| Compound | Space group | Theory | Result |
|---|---|---|---|
| trigonal In₆NP₄As | P3m1 | optPBE-vdW | shear modulus (VRH average) 26.94 GPa; Hill-averaged Young's modulus 70.09 GPa; single-crystal elastic constant C11 97.08 GPa; single-crystal elastic constant C12 41.17 GPa; single-crystal elastic constant C13 34.09 GPa; single-crystal elastic constant C33 115.4 GPa |
| Rb2Ag2SeTe | P-6m2 | vdW-DF3-opt2 | shear modulus (VRH average) 15.83 GPa; Hill-averaged Young's modulus 40.00 GPa; single-crystal elastic constant C11 71.10 GPa; single-crystal elastic constant C12 34.78 GPa; single-crystal elastic constant C13 12.86 GPa; single-crystal elastic constant C33 28.40 GPa |
| monoclinic ordered Cd₀.₂₅Zn₀.₂₅Hg₀.₅Se₀.₂₅Te₀.₇₅ | Cm | Stillinger-Weber (force field) | shear modulus (VRH average) 18.29 GPa; Hill-averaged Young's modulus 48.60 GPa; maximum phonon frequency at Γ (simulation cell) 277.7 cm⁻¹; enthalpy of mixing ΔH_mix from the R3m end members CdHg₃SeTe₃ and CdZn₃SeTe₃ 4.034 meV atom⁻¹; ν (Hill average) 0.329; longitudinal sound speed in the polycrystalline material 3.199 km s⁻¹ |
| cubic Hf₃Rh | Fm-3m | PET-OMat-S (machine-learned potential) | shear modulus (VRH average) 24.77 GPa; Hill-averaged Young's modulus 69.64 GPa; single-crystal elastic constant C11 149.2 GPa; single-crystal elastic constant C12 110.4 GPa; single-crystal elastic constant C44 29.18 GPa; ν (Hill average) 0.406 |
| TiPtNiAl | F-43m | PET-OMat-S (machine-learned potential) | shear modulus (VRH average) 14.02 GPa; Hill-averaged Young's modulus 40.98 GPa; single-crystal elastic constant C11 177.3 GPa; single-crystal elastic constant C12 173.2 GPa; single-crystal elastic constant C44 37.32 GPa; ν (Hill average) 0.461 |
| monoclinic ordered Mg₀.₂₅Zn₀.₇₅Se₀.₅Te₀.₅ | Pm | PET-OMat-S (machine-learned potential) | shear modulus (VRH average) 20.53 GPa; Hill-averaged Young's modulus 53.50 GPa; ν (Hill average) 0.303; longitudinal sound speed in the polycrystalline material 3.897 km s⁻¹; speed of sound (shear waves, polycrystal) 2.071 km s⁻¹; Debye temperature derived from elastic moduli 228.3 K |
| K2AcSbS4 | P2/m | PBEsol | shear modulus (VRH average) 22.57 GPa; Hill-averaged Young's modulus 56.97 GPa; ν (Hill average) 0.262; longitudinal sound speed in the polycrystalline material 4.114 km s⁻¹; speed of sound (shear waves, polycrystal) 2.336 km s⁻¹ |
| Li2SiSe3 | Cc | PET-OMat-S (machine-learned potential) | shear modulus (VRH average) 13.43 GPa; Hill-averaged Young's modulus 34.78 GPa; ν (Hill average) 0.295; longitudinal sound speed in the polycrystalline material 3.743 km s⁻¹; speed of sound (shear waves, polycrystal) 2.019 km s⁻¹; Debye temperature derived from elastic moduli 234.5 K |
| orthorhombic Hf₂SnTiO₈ | Cmm2 | SevenNet-0 (machine-learned potential) | shear modulus (VRH average) 90.82 GPa; Hill-averaged Young's modulus 235.8 GPa; ν (Hill average) 0.298; longitudinal sound speed in the polycrystalline material 6.533 km s⁻¹; speed of sound (shear waves, polycrystal) 3.503 km s⁻¹; Debye temperature derived from elastic moduli 506.2 K |
| hexagonal RbCuS | P6₃/mmc | PET-OMat-S (machine-learned potential) | shear modulus (VRH average) 23.39 GPa; Hill-averaged Young's modulus 58.62 GPa; single-crystal elastic constant C11 93.83 GPa; single-crystal elastic constant C12 33.21 GPa; single-crystal elastic constant C13 16.74 GPa; single-crystal elastic constant C33 54.22 GPa |
| Pb2CdS3 | Immm | MACE-MPA-0 (machine-learned potential) | shear modulus (VRH average) 16.29 GPa; Hill-averaged Young's modulus 44.28 GPa; ν (Hill average) 0.359; longitudinal sound speed in the polycrystalline material 3.275 km s⁻¹; speed of sound (shear waves, polycrystal) 1.536 km s⁻¹; Debye temperature derived from elastic moduli 176.1 K |
| Pb6S5Te | C2/m | PET-OMAD-S (machine-learned potential) | shear modulus (VRH average) 21.93 GPa; Hill-averaged Young's modulus 57.36 GPa; ν (Hill average) 0.308; longitudinal sound speed in the polycrystalline material 3.173 km s⁻¹; speed of sound (shear waves, polycrystal) 1.672 km s⁻¹; Debye temperature derived from elastic moduli 185.5 K |
| orthorhombic Ta₂NbVN₄ | Pmm2 | PET-OMat-S (machine-learned potential) | shear modulus (VRH average) 219.6 GPa; Hill-averaged Young's modulus 538.8 GPa; ν (Hill average) 0.227; longitudinal sound speed in the polycrystalline material 7.469 km s⁻¹; speed of sound (shear waves, polycrystal) 4.438 km s⁻¹; Debye temperature derived from elastic moduli 669.0 K |
| monoclinic ordered CaGeTe₁.₅Se₀.₅ | Pm | PET-MAD-S 1.6 (machine-learned potential) | shear modulus (VRH average) 27.21 GPa; Hill-averaged Young's modulus 64.61 GPa; maximum phonon frequency at Γ (simulation cell) 214.3 cm⁻¹; enthalpy of mixing ΔH_mix from the R-3m end members CaGeTe₂ and CaGeSe₂ 11.13 meV atom⁻¹; ν (Hill average) 0.187; longitudinal sound speed in the polycrystalline material 3.791 km s⁻¹ |
| rhombohedral Cs₃K₃TeS₂Se₃ | R3 | HISS | shear modulus (VRH average) 7.27 GPa; Hill-averaged Young's modulus 18.68 GPa; single-crystal elastic constant C11 26.37 GPa; single-crystal elastic constant C12 13.79 GPa; single-crystal elastic constant C13 7.77 GPa; single-crystal elastic constant C33 21.51 GPa |
| trigonal Sc₃Te₂Se | P-3m1 | PET-OMat-S (machine-learned potential) | shear modulus (VRH average) 28.07 GPa; Hill-averaged Young's modulus 73.77 GPa; single-crystal elastic constant C11 99.49 GPa; single-crystal elastic constant C12 39.69 GPa; single-crystal elastic constant C13 56.65 GPa; single-crystal elastic constant C33 90.25 GPa |
| Sr2K2NiO2Se2 | I4/mmm | PET-OMat-S (machine-learned potential) | shear modulus (VRH average) 25.64 GPa; Hill-averaged Young's modulus 65.39 GPa; single-crystal elastic constant C11 83.32 GPa; single-crystal elastic constant C12 53.73 GPa; single-crystal elastic constant C13 18.74 GPa; single-crystal elastic constant C33 90.55 GPa |
| hexagonal ZrTiSi | P-62m | PET-MAD-S 1.6 (machine-learned potential) | shear modulus (VRH average) 68.93 GPa; Hill-averaged Young's modulus 172.7 GPa; single-crystal elastic constant C11 206.9 GPa; single-crystal elastic constant C12 67.22 GPa; single-crystal elastic constant C13 85.59 GPa; single-crystal elastic constant C33 160.5 GPa |
| ZnNiO2 | Pmmm | PBEsol | shear modulus (VRH average) 75.17 GPa; Hill-averaged Young's modulus 200.8 GPa; maximum phonon frequency at Γ (simulation cell) 530.4 cm⁻¹; largest atomic spin magnetic moment 1.331 μ_B; ν (Hill average) 0.336; longitudinal sound speed in the polycrystalline material 6.577 km s⁻¹ |
| trigonal Rh₃MgIn₂ | P-3m1 | PET-OMAD-S (machine-learned potential) | shear modulus (VRH average) 73.96 GPa; Hill-averaged Young's modulus 190.9 GPa; maximum phonon frequency at Γ (simulation cell) 277.9 cm⁻¹; enthalpy of mixing ΔH_mix from the Pm-3m end members RhIn and RhMg -99.59 meV atom⁻¹; ν (Hill average) 0.290; longitudinal sound speed in the polycrystalline material 5.024 km s⁻¹ |
| orthorhombic RuPtO₄ | Cmmm | HSE12s+SOC | shear modulus (VRH average) 116.2 GPa; Hill-averaged Young's modulus 309.0 GPa; ν (Hill average) 0.329; longitudinal sound speed in the polycrystalline material 6.899 km s⁻¹; speed of sound (shear waves, polycrystal) 3.480 km s⁻¹; Debye temperature derived from elastic moduli 532.4 K |
| orthorhombic ordered Ba₀.₅Sr₁.₅CoPdN | Fmmm | SevenNet-0 (machine-learned potential) | shear modulus (VRH average) 23.39 GPa; Hill-averaged Young's modulus 61.94 GPa; maximum phonon frequency at Γ (simulation cell) 837.5 cm⁻¹; ν (Hill average) 0.324; longitudinal sound speed in the polycrystalline material 3.940 km s⁻¹; speed of sound (shear waves, polycrystal) 2.009 km s⁻¹ |
| orthorhombic TaMoW₆ | Cmmm | PET-OMat-S (machine-learned potential) | shear modulus (VRH average) 120.1 GPa; Hill-averaged Young's modulus 314.7 GPa; ν (Hill average) 0.310; longitudinal sound speed in the polycrystalline material 4.987 km s⁻¹; speed of sound (shear waves, polycrystal) 2.617 km s⁻¹; Debye temperature derived from elastic moduli 343.4 K |
| monoclinic ordered In₀.₂₅Ga₀.₂₅Al₀.₅Sb₀.₇₅As₀.₂₅ | Cm | PET-OMat-S (machine-learned potential) | shear modulus (VRH average) 26.85 GPa; Hill-averaged Young's modulus 67.85 GPa; ν (Hill average) 0.264; Vickers hardness predicted by an empirical model 4.054 GPa; longitudinal sound speed in the polycrystalline material 4.207 km s⁻¹; speed of sound (shear waves, polycrystal) 2.384 km s⁻¹ |